Compound, Symmetry, Theory, Remark, Result
La3CoGaS7, P63, r2SCAN meta-GGA, -, mean Co spin magnetic moment including the spin polarization it induces 2.96 μB
NiInGaF6, "P312, no. 149", r2SCAN+U, -, mean Ni spin magnetic moment including the spin polarization it induces 2 μB
Sr4Fe3ReO12, "Im-3m, no. 229", r2SCAN meta-GGA, -, mean Fe spin magnetic moment including the spin polarization it induces 4.75 μB
LaCo3Cr4O12, Im-3, r2SCAN+U, -, mean Co spin magnetic moment including the spin polarization it induces 2 μB; mean Cr spin magnetic moment including the spin polarization it induces 3 μB
K3NaOs2O9, "P63/mmc, no. 194", r2SCAN meta-GGA, -, mean Os spin magnetic moment including the spin polarization it induces 0.94 μB
Li4MnFe3O8, "C2/m, no. 12", r2SCAN+U, "Some of its fitted couplings may be false, so none of these values can be relied on", mean Mn spin magnetic moment including the spin polarization it induces 4 μB
CsFePO4·6H2O, "Imm2, no. 44", r2SCAN+U, -, mean Fe spin magnetic moment including the spin polarization it induces 4 μB
CaEu(CN2)Cl2, Cm, r2SCAN+U, -, mean Eu spin magnetic moment including the spin polarization it induces 6.99 μB
Ti2WO6, C2/m, r2SCAN+U, -, mean W spin magnetic moment including the spin polarization it induces 2 μB
La2FeC4, "Ibam, no. 72", r2SCAN meta-GGA, "With all its spins parallel, the crystal lies 82 meV per spin above this order in r2SCAN, which is far less than in the model. So its spins don't follow the model, and none of these values can be relied on", mean Fe spin magnetic moment including the spin polarization it induces 1.51 μB
Ag2Cr2PS6, "C2/m, no. 12", r2SCAN meta-GGA, -, mean Cr spin magnetic moment including the spin polarization it induces 2.5 μB
Ir2VIn, P4/mmm, r2SCAN meta-GGA, "With all its spins parallel, the crystal lies 2.3 meV per spin above this order in r2SCAN, which is far more than in the model. So its spins don't follow the model, and none of these values can be relied on", mean V spin magnetic moment including the spin polarization it induces 0.79 μB
Eu2H3Br, P-3m1, r2SCAN+U, -, mean Eu spin magnetic moment including the spin polarization it induces 6.99 μB
MgCoF4, I41md, r2SCAN+U, -, mean Co spin magnetic moment including the spin polarization it induces 3 μB
NaTl3Fe2Cl8, C2, r2SCAN+U+rVV10, -, mean Fe spin magnetic moment including the spin polarization it induces 4 μB
YCrMoO6, "P-31c, no. 163", r2SCAN+U, -, mean Cr spin magnetic moment including the spin polarization it induces 3 μB